PBE run on rock-salt PbTe [Fm-3m], (110) surface, 18.6 Å film finished: calculated band gap = 0.81 eV [expt.: bulk PbTe (NaCl type, Fm-3m): band gap = 0.29 eV (at L)]
SCAN run on WMoS2Se2 [Cm] (remark: doubtful) finished: mean electron mass = 0.64 electron masses
r2SCAN run on CdZn₂Sb₂P₄ [P-42m] finished: bulk modulus = 58 GPa
PET-OMat-S (machine-learned potential) run on BC8 silicon, (1 1 0) slab, slab thickness 14.1 Å, H-passivated finished: surface energy relative to the bulk and H2 molecules = 0.038 J/m²
PET-OMat-S (machine-learned potential) run on WMoBa₂O₈ [I-4] finished: bulk modulus = 54 GPa
PET-MAD-S 1.6 (machine-learned potential) run on Nb2Cd3P4 [P-43m], Ag substituting for Cd, 1 in 12 finished: substitution energy = 0.05 eV
PBE+rVV10L run on face-centered tetragonal indium, (0 0 1) slab, 13.9 Å thick finished: density of states within about 0.2 eV of the Fermi level = 0.459 states/eV per atom
PBE run on Al₂GaP₃ [Imm2], (0 1 0) slab, 5.8 Å thick finished: ionization potential = 5.46 eV
LDA run on Mo4Te3SSe4, sheet finished: mean electron mass = 0.68 electron masses
PBE run on Sn₂PdAu [P-3m1], (11-20) slab, 8.5 Å thick finished: surface energy = 0.78 J/m²
LDA run on In₃AsSb₂ [I-4m2], (1 0 0) slab, 9.1 Å thick (remark: doubtful: it includes the strain energy of another functional's geometry) finished: surface energy = 0.54 J/m²
PBEsol run on cadmium selenide (CdSe), (10-10) thin film, thickness ~15 Å, S replacing the outermost Se atoms finished: mean distance to the nearest neighbour = 2.559 Å, height between the outermost atoms = 12.55 Å, distance from a replaced site to the nearest atom of the rest of the film = 2.413 Å
PBE run on Sn₂Ni₃Cu₂ [C2/m] finished: energy of formation = 0.07 eV per atom
PBE+D3 run on ordered Sb₂Se₀.₅S₂.₅ [Cm], atomically thin sheet, 3-layer (remark: doubtful) finished: electron affinity = 5.07 eV
PBEsol run on Al₂GaN₃ [Cmc2₁] finished: elastic Debye temperature = 776.3 K
PBEsol run on PtTiSi [Pnma], (0 1 0) slab, 3.8 Å thick finished: surface energy = 2.37 J/m²